Simulation summary

- MgRu2OsSi4 in P-1: r2SCAN+rVV10 ΔE_f -0.57 eV/atom
- Ru2AlB2 in Cmmm, No. 65: DFT-r2SCAN ΔE_f -0.38 eV/atom
- CsZr4N5 in P63/mmc: r2SCAN+rVV10 ΔE_f -1.71 eV/atom
- Sr2NiO4 in I4/mmm, No. 139: r2SCAN+U ΔE_f -2.17 eV/atom
- CsTa8Si2Te8 in P422, No. 89: r2SCAN+rVV10 ΔE_f -0.66 eV/atom
- Sn4As2Se in R-3m, No. 166: r2SCAN+rVV10 ΔE_f -0.17 eV/atom
- TiF4 in P1, No. 1: r2SCAN+U+rVV10 ΔE_f -3.55 eV/atom [expt.: TiF4 (Pnma): formation enthalpy -1650 kJ/mol (298 K)]
- Co2TeO6 in R-3, No. 148: r2SCAN+U+rVV10 ΔE_f -1.10 eV/atom